Task: estimate the r²SCAN-D4//ωB97X-D3(BJ) result for the gas-phase DEA reaction SiH₂FCl + e⁻ → SiH₂Cl⁻ + F (remark: not checked against measurements).
Answer: thermodynamic threshold (T = 0 K) 4.73 eV

Task: estimate the PBE0-D3(BJ)//ωB97X-D3(BJ) result for the dipolar dissociation (DD) channel e⁻ + MgF(OH) → [OH]⁻ + [MgF]⁺ + e⁻ (gas phase) (remark: not checked against measurements).
Answer: thermodynamic threshold (T = 0 K) 10.77 eV

Task: estimate the CCSD(T)//ωB97X-D3(BJ) result for the gas-phase dissociative ionization e⁻ + Ta(NEtMe) → Ta⁺ + NEtMe + 2 e⁻ (remark: not checked against measurements; an atom's spin-orbit lowering may be too small).
Answer: thermodynamic threshold (T = 0 K) 11.17 eV

Task: estimate the r²SCAN-D4//ωB97X-D3(BJ) result for loss of a neutral Ir atom on electron ionization of gaseous Ir(OH) to leave OH⁺ and 2 free electrons (remark: not checked against measurements).
Answer: thermodynamic threshold (T = 0 K) 16.49 eV

Q: What does r²SCAN-D4//ωB97X-D3(BJ) give for F⁻ formation from gaseous TaF₅(AsH₃) by electron-induced ion-pair dissociation, leaving TaF₄(AsH₃)⁺ (remark: not checked against measurements)?
A: The thermodynamic threshold (T = 0 K) is 9.52 eV.

Task: estimate the PBE0-D3(BJ)//ωB97X-D3(BJ) result for the gas-phase dissociative electron attachment e⁻ + SnMe3(NEt2) → SnMe2(NEt2)⁻ + CH3 (remark: not checked against measurements).
Answer: thermodynamic threshold (T = 0 K) 1.14 eV

Task: estimate the CCSD(T)//ωB97X-D3(BJ) result for the gas-phase electron-impact dissociative ionization SiF₂Br + e⁻ → Br⁺ + SiF₂ + 2e⁻ (remark: not checked against measurements).
Answer: thermodynamic threshold (T = 0 K) 13.52 eV

Q: What does PBE0-D3(BJ)//ωB97X-D3(BJ) give for the gas-phase dissociative electron attachment e⁻ + AlMe(NMe2)2 → Al(NMe2)2⁻ + CH3 (remark: not checked against measurements)?
A: The thermodynamic threshold (T = 0 K) is 2.36 eV.

Q: What does PBE0-D3(BJ)//ωB97X-D3(BJ) give for dissociative electron capture by gaseous IrOCl₄ to give IrCl₄ + O⁻ (remark: not checked against measurements)?
A: The thermodynamic threshold (T = 0 K) is 1.56 eV.

Q: What does r²SCAN-D4//ωB97X-D3(BJ) give for the gas-phase ion-pair formation e⁻ + WCp → W⁺ + Cp⁻ + e⁻ (remark: not checked against measurements; a ground state's spin is unsure; a structure keeps a stray imaginary mode)?
A: The thermodynamic threshold (T = 0 K) is 9.41 eV.

Task: estimate the ωB97M-V//ωB97X-D3(BJ) result for dissociative electron capture by gaseous BF(OH₂) to give B(OH₂) + F⁻ (remark: not checked against measurements; the neutral has a lower form).
Answer: thermodynamic threshold (T = 0 K) 4.37 eV

Q: What does ωB97M-V//ωB97X-D3(BJ) give for gas-phase NH₂⁺ formation via e⁻ + BCl(NH₂) → BCl + NH₂⁺ + 2e⁻ (remark: not checked against measurements)?
A: The thermodynamic threshold (T = 0 K) is 15.09 eV.

Q: What does PBE0-D3(BJ)//ωB97X-D3(BJ) give for the gas-phase ion-pair formation e⁻ + WF5(SH) → WF5⁺ + SH⁻ + e⁻ (remark: not checked against measurements)?
A: The thermodynamic threshold (T = 0 K) is 9.18 eV.

Q: What does r²SCAN-D4//ωB97X-D3(BJ) give for the gas-phase ion-pair formation e⁻ + AcOEt → OAc⁻ + C2H5⁺ + e⁻ (parent molecule: ethyl acetate) (remark: not checked against measurements)?
A: The thermodynamic threshold (T = 0 K) is 8.67 eV.

Task: estimate the r²SCAN-D4//ωB97X-D3(BJ) result for the gas-phase DEA reaction GaH(PH₃) + e⁻ → Ga(PH₃)⁻ + H (remark: not checked against measurements).
Answer: thermodynamic threshold (T = 0 K) 2.16 eV

Task: estimate the ωB97M-V//ωB97X-D3(BJ) result for the gas-phase ion-pair formation e⁻ + CHF2OCH3 → CHF2OCH2⁺ + H⁻ + e⁻ (parent molecule: difluoromethyl methyl ether) (remark: not checked against measurements).
Answer: thermodynamic threshold (T = 0 K) 11.16 eV

Task: estimate the B2GP-PLYP-D3(BJ)//ωB97X-D3(BJ) result for the gas-phase dissociative electron attachment e⁻ + ZnMe(OSiH3) → ZnMe + SiH3O⁻ (remark: not checked against measurements).
Answer: thermodynamic threshold (T = 0 K) 1.55 eV

Task: estimate the PBE0-D3(BJ)//ωB97X-D3(BJ) result for gas-phase NCO⁺ formation via e⁻ + MoCl₅(NCO) → MoCl₅ + NCO⁺ + 2e⁻ (remark: not checked against measurements).
Answer: thermodynamic threshold (T = 0 K) 13.39 eV

Q: What does CCSD(T)//ωB97X-D3(BJ) give for the gas-phase dissociative electron attachment e⁻ + AlMe2(SiCl3) → AlMe(SiCl3) + CH3⁻ (remark: not checked against measurements)?
A: The thermodynamic threshold (T = 0 K) is 3.43 eV.

Q: What does CCSD(T)//ωB97X-D3(BJ) give for the gas-phase dissociative electron attachment e⁻ + SnMe(OH)2 → Sn(OH)2 + CH3⁻ (remark: not checked against measurements)?
A: The thermodynamic threshold (T = 0 K) is 0.68 eV.

Q: What does ωB97M-V//ωB97X-D3(BJ) give for the gas-phase dissociative ionization e⁻ + In(OEt) → In⁺ + OEt + 2 e⁻ (remark: not checked against measurements; a structure keeps a stray imaginary mode)?
A: The thermodynamic threshold (T = 0 K) is 9.09 eV.

Q: What does CCSD(T)//ωB97X-D3(BJ) give for the gas-phase ion-pair formation e⁻ + GaCl(NH2)2 → Ga(NH2)2⁺ + Cl⁻ + e⁻ (remark: not checked against measurements)?
A: The thermodynamic threshold (T = 0 K) is 7.71 eV.

Task: estimate the CCSD(T)//ωB97X-D3(BJ) result for the gas-phase dissociative ionization e⁻ + B(NMe3) → B + NMe3⁺ + 2 e⁻ (remark: not checked against measurements).
Answer: thermodynamic threshold (T = 0 K) 8.73 eV

Q: What does r²SCAN-D4//ωB97X-D3(BJ) give for the gas-phase DEA reaction PFBr₂ + e⁻ → PFBr⁻ + Br (remark: not checked against measurements)?
A: The thermodynamic threshold (T = 0 K) is 1.64 eV.